DFT results

Crystal & Space group & Theory & Shear modulus [GPa] & Young's modulus [GPa] \\
\hline
CuScGaF$_7$ & P$\bar{1}$, triclinic & r2SCAN+D4 & 19 & 44 \\
TaNb2Sn & P4/mmm & r²SCAN & 76 & 200 \\